DFT results

According to GGA-PBEsol, the (110) facet of tetragonal Co1 Fe2 (No. 139) (4.0 Å film) has a magnetization M of 2.38 μB/atom.

At the TM level, HfZrCrMn3 (R3m) (remark: doubtful) shows a magnetization M of 0.42 μB/atom.

At the WC level, MnPtTe4 (P2/m) shows a magnetization M of 0.45 μB/atom.

At the GGA-PBEsol level, orthorhombic Al2 Co6 Fe3 In1 (No. 71) shows a magnetization M of 1.25 μB/atom.

At the HISS level, the (11$\bar{2}$0) facet of rhombohedral Cr1 Rb1 Se2 (No. 166) (7.6 Å film) shows a magnetization M of 0.75 μB/atom.

According to rev-vdW-DF2, monoclinic Mo1 S3 Se1 V1 (No. 8) has a magnetization M of 0.11 μB/atom.

At the HSE level, the (001) facet of cubic F6 Na1 Rh1 (No. 225) (4.2 Å film) shows a magnetization M of 0.25 μB/atom.

At the HSE level, tetragonal Co2 Ni1 Y3 (No. 123) shows a magnetization M of 0.22 μB/atom.

According to HSE, the (100) facet of tetragonal Al5 Fe2 Ti1 (No. 139) (9.8 Å film) has a magnetization M of 0.67 μB/atom.

According to r²SCAN, the (100) surface of Mn3Zn2Ga2 (C2/m) (13.4 Å film) has a magnetization M of 1.38 μB/atom.

According to PBEsol+SOC, hexagonal Hg2 U1 (No. 191) (remark: doubtful: differences from other cells or methods may come from unequal k-meshes, smearings or other settings) has a magnetization M of 0.98 μB/atom.

At the r²SCAN level, the (110) surface of Ti2CoZn (P4/mmm) (6.3 Å film) shows a magnetization M of 0.12 μB/atom.